First-principles data

[LAK on r2SCAN geometries] amorphous-phase InGaZnO₄, O atom (bonded to 2 In and 1 Ga; 2.53 Å from the defect) at an O vacancy holding two H (charge +2; as one H on metal and a hydroxyl; the missing O was bonded to 2 Ga and 1 Zn; nearest metals Ga at 1.8 Å, Ga at 1.9 Å, Zn at 2.5 Å, Zn at 3.9 Å and Ga at 3.9 Å) (remark: such values missed their lab check; a learned potential made the glass): quadrupole coupling C_Q of ¹⁷O = 4.01 MHz